Calculated properties

At the HSE06 level, Ti2TaCu3 (P2/m) shows a density of states within about 0.2 eV of the Fermi energy of 0.571 states/eV per atom.